First-principles data

According to r²SCAN, Mg4RhCu [P4/mmm] has a states at the Fermi level per eV per atom of its element (Rh 4d) of 0.26 and a states at the Fermi level per eV per atom of its element (Cu 3d) of 0.044.
At the r2SCAN+U level, K4NaNp3O8 [R-3m] shows a states at the Fermi level per eV per atom of its element (Np 6d) of 0.036, a states at the Fermi level per eV per atom of its element (Np 5f) of 0.61 and a states at the Fermi level per eV per atom of its element (O 2p) of 0.015.
At the r²SCAN level, Ca2Zn5Si [Cmcm] shows a states at the Fermi level per eV per atom of its element (Ca 3d) of 0.65, a states at the Fermi level per eV per atom of its element (Zn 3d) of 0.011 and a states at the Fermi level per eV per atom of its element (Si 3p) of 0.69.
At the r²SCAN level, Ca2YPt2 [P4/mbm] shows a states at the Fermi level per eV per atom of its element (Ca 3d) of 0.38, a states at the Fermi level per eV per atom of its element (Y 4d) of 1.07 and a states at the Fermi level per eV per atom of its element (Pt 5d) of 0.20.
According to r²SCAN, Zr9Ta4Pt [P63/mmc] has a states at the Fermi level per eV per atom of its element (Zr 4d) of 1.04, a states at the Fermi level per eV per atom of its element (Ta 5d) of 0.93 and a states at the Fermi level per eV per atom of its element (Pt 5d) of 0.30.
At the r²SCAN level, Sc5ZrZn3 [P63/mcm] shows a states at the Fermi level per eV per atom of its element (Sc 3d) of 0.64, a states at the Fermi level per eV per atom of its element (Zr 4d) of 1.12 and a states at the Fermi level per eV per atom of its element (Zn 3d) of 0.012.
According to r2SCAN+rVV10, Ac4B4Br5 [C2/m] has a states at the Fermi level per eV per atom of its element (Ac 6d) of 0.057, a states at the Fermi level per eV per atom of its element (Ac 5f) of 0.013, a states at the Fermi level per eV per atom of its element (B 2p) of 0.039 and a states at the Fermi level per eV per atom of its element (Br 4p) of 0.002.
At the r²SCAN level, MgCo2IrC [P4/mmm] shows a states at the Fermi level per eV per atom of its element (Co 3d) of 0.46, a states at the Fermi level per eV per atom of its element (Ir 5d) of 0.24 and a states at the Fermi level per eV per atom of its element (C 2p) of 0.10.
At the r²SCAN level, ScGa [I41/amd] shows a states at the Fermi level per eV per atom of its element (Sc 3d) of 1.08, a states at the Fermi level per eV per atom of its element (Ga 4s) of 0.013 and a states at the Fermi level per eV per atom of its element (Ga 4p) of 0.29.
According to r²SCAN, AgAu3Zn4 [R-3m] has a states at the Fermi level per eV per atom of its element (Ag 4d) of 0.032, a states at the Fermi level per eV per atom of its element (Au 5d) of 0.055 and a states at the Fermi level per eV per atom of its element (Zn 3d) of 0.005.
At the r²SCAN level, RhAgZn4 [C2/m] shows a states at the Fermi level per eV per atom of its element (Rh 4d) of 0.44, a states at the Fermi level per eV per atom of its element (Ag 4d) of 0.035 and a states at the Fermi level per eV per atom of its element (Zn 3d) of 0.008.
At the r²SCAN level, Cu6FeSnS8 [F-43m] shows a states at the Fermi level per eV per atom of its element (Cu 3d) of 0.62, a states at the Fermi level per eV per atom of its element (Fe 3d) of 0.36, a states at the Fermi level per eV per atom of its element (Sn 5s) of 0.006, a states at the Fermi level per eV per atom of its element (Sn 5p) of 0.034 and a states at the Fermi level per eV per atom of its element (S 3p) of 0.56.